Calculated properties

According to ωB97M-V/C-PCM//B3LYP-D4, Si-H bond oxidation by H₂O₂ together with HCl in water, with the Si(SiH₃)(OH)₂-H cluster representing silicon (alternative pathway (not the lowest found), one-step oxidation, +3 explicit H2O, 1 M etchant preassociated) (remark: this method missed its lab check; probably too high, as this functional overestimates saddles with a long O-O bond) has an activation free energy at 25 °C (largest rise from the reactants or any earlier minimum) of 116.8 kJ mol⁻¹. At the LAK on r2SCAN geometries level, an O atom (bonded to 2 In and 1 Ga; 3.32 Å from the defect) at an O vacancy holding one H (charge -1; as H on metal; the missing O was bonded to 2 In and 1 Ga; nearest metals Ga at 1.9 Å, In at 2.2 Å, In at 2.3 Å, In at 3.0 Å and In at 3.6 Å) in amorphous In-Ga oxide (In:Ga = 2:1) (remark: such values missed their lab check; a learned potential made the glass; it may ionize in a larger cell; metals trap two of the electrons, and in HSE06 such forms are almost never as stable as charge +1; includes a lasting rearrangement of the glass) shows a ¹⁷O quadrupole coupling C_Q (eQV_zz/h) of 4.08 MHz. According to rev-vdW-DF2, the reaction CH3OH* → CH2OH* + H* on Ir(111) precovered with 1.9 acac per nm² (1.61 nm² cell, acac: acetylacetonate) has a length of the breaking C-H bond in the transition state of 1.55 Å, an imaginary frequency of the transition state (magnitude, rigid slab) of 788 cm-1, a net Bader charge of the adsorbate at the transition state of 0.12 e and a zero-point vibrational energy correction to the forward reaction barrier of -0.16 eV. According to ωB97M-V/SMD//B3LYP-D4 with 12 explicit outer waters and a learned potential's vibrations, the aqueous conversion of [Ba(H2O)9]²⁺ (capped square antiprismatic, singlet) to [Ba(H2O)8]²⁺ (square antiprismatic, singlet) (water gained or lost referenced to the liquid) (remark: not checked against measurements; unsure by about 10 kJ/mol) has a ΔG°(25 °C) of 4.0 kJ mol⁻¹. At the HSE06 on r2SCAN geometries level, a Ga atom (bonded to 5 O at 1.82 to 2.25 Å) in amorphous InGaO_x (In/Ga = 1/5) (non-defective cell, melt-quench realization 6) (remark: such values missed their lab check; a learned potential made the glass) shows a ⁷¹Ga C_Q of 27.6 MHz. At the r2SCAN+rVV10 level, GaN(10-10), with one OH on each top Ga and one H on each top N, after replacing 4.1 OH per nm² by Br (0.99 nm² cell) shows an average Bader charge, before surface modification, on surface Ga atoms that receive 1 added Br of 1.75 e, a Q_Bader (mean, after modification) of surface Ga bonded to 1 added Br of 1.61 e, a mean interatomic distance, prior to modification, along the Ga–N back bonds that stay intact, for surface Ga binding 1 added Br of 1.946 Å and a dbb(Ga–N), mean over intact back bonds, after modification, surface Ga bonded to 1 added Br of 1.946 Å. At the PBEsol on HSE06 geometries level, the (Al_B + B_N) complex in h-BN in P6₃/mmc (at the measured lattice, charge -1, spin 1/2, about Cs symmetry, nucleus: N with 2 B at 1.41 Å and 1 Al at 1.77 Å, 3.13 Å from the atom with the most spin, mean of 2 alike) shows an a_iso(¹⁴N) of 4.21 MHz, a ¹⁴N anisotropic hyperfine constant b (A∥ = a + 2b) of 0.98 MHz, a quadrupolar coupling constant CQ for nitrogen-14 of -1.86 MHz and a net unpaired spin inside the atomic Voronoi polyhedron of 0.016 electrons. At the RPBE level, fluorine diffusion along the coincidence-site-lattice interface between iridium (111) and nitrogen-terminated TiN(111) (16:13 supercell match, relative rotation 13.9°, with the strain (0.8% and 0.8%) applied to TiN) (remark: the same calculation in r2SCAN missed its lab check; an idealized interface) shows a segregation energy from the energetically most favorable site in bulk iridium (negative if exothermic) of -3.42 eV. According to rev-vdW-DF2, solid Fe(C5Me5)(C4H4N) (C4H4N has SMILES c1cc[n-]c1) (molecular crystal in P21/c with Z = 4 in the primitive cell, ordered approximant of a disordered structure) (remark: this method missed its lab check on differences between like compounds; this functional's sublimation energies depend on the pseudopotentials) has a vibrationless sublimation energy Δ_subE at 0 K of 101.6 kJ mol⁻¹, a solid-to-gas enthalpy change at 298 K of 95.9 kJ mol⁻¹, a negative of the intermolecular contribution to the lattice energy (−U_inter) of 105.8 kJ mol⁻¹ and a negative of the monomer deformation energy in the crystal (−E_def) of -4.3 kJ mol⁻¹. At the r2SCAN+rVV10 level, a C atom (bonded to H and 2 C) of intact adsorbed NiCp2 on bare RuAl(110) (coverage 1.00 per nm²) (remark: partly dissociated, with a bond stretched by over 18%) shows an internuclear distance of the carbon-hydrogen bond of 1.08 Å, a minimum bond distance r_min(C–C) of 1.40 Å, a largest bonded C–C distance of 1.42 Å and a z − z(top heavy atom of the adsorbate-free surface) of 3.1 Å. At the DD-r2SCAN level, Ni_Zr in m-ZrO₂ (μ_tot(q = +2) = 2 μB, μ_tot(q = +1) = 1 μB, q = +1 in a metastable atomic configuration) (remark: the same atoms are lower as another defect; such values missed their lab check) shows a 1D effective phonon energy ħΩ, charge +2, +2/+1 CCD of 35 meV, an E_rel (q = +1, from the q = +2 geometry) of 1.15 eV, a Huang–Rhys factor S for relaxation in charge state +1 from the geometry of charge state +2 of 26 and a 1D effective phonon energy ħΩ, charge +1, +2/+1 CCD of 38 meV. At the RPBE//rev-vdW-DF2 level, AlH₂(CH₃) adsorbed on the Al-terminated Ni₂Al₃(101̄1) surface (remark: the same calculation in rev-vdW-DF2 missed its lab check on binding energies) shows a harmonic ΔG_ads at 200 °C, 10 Pa of -0.64 eV, a harmonic ΔG_ads at 300 °C, 10 Pa of -0.38 eV and a harmonic ΔG_ads at 400 °C, 10 Pa of -0.13 eV. At the r2SCAN ΔSCF on r2SCAN+rVV10 geometries level, a Cl atom (bonded to Al) of intact adsorbed AlMe2Cl on F-covered Si(100)-p(2×1) with all dimers doubly occupied (one F per dimer Si) (at a coverage of 0.85/nm²) (remark: its lab check passed, but had no case like this; at best metastable, as a reacted form is lower) shows a Cl 2p3/2 binding energy (referenced to the vacuum level of the adsorbate-free surface, calibrated to one measured line) of 204.37 eV. At the RPBE ΔSCF on r2SCAN+rVV10 geometries level, a C atom (bonded to 3 H and N; one of 4 alike) of intact adsorbed Hf(NEtMe)4 on pristine Mo(110) (at a coverage of 0.65/nm²) (remark: its lab check passed, but had no case like this) shows a C 1s core-level binding energy relative to EF (calibrated against one experimental peak) of 285.53 eV. According to rev-vdW-DF2, the band of the rock of CH2 bonded to C and Si (mixed with the rock of CH3 bonded to C; rock of CH2 bonded to two C; the higher in wavenumber of 2 such; one mode per cell) at the reacting site after the step O-H* + Si(nPr)Cl3 → O-Si(nPr)Cl2* + HCl on hydroxylated monoclinic HfO2(-111), with 2.3 terminal OH and 2.3 bridging OH per nm² (1.3 nm² cell) (remark: not checked against measurements; the product may have lower forms) has an absolute IR intensity A per cell (E-field perpendicular to the surface) of 2.2 km/mol. At the PBEsol level, Sr_Zn in B4 ZnO (neutral charge state) shows a nearest-neighbor Sr–O distance (3 O atoms) of 2.28 Å, a Sr–O bond-stretching force constant (3 nearest O neighbours) of 7.1 eV/Å², an interatomic distance r(Sr–O) to the 4th closest O atom of 2.33 Å and a Sr–O stretching force constant for the 4th nearest O atom of 5.8 eV/Å².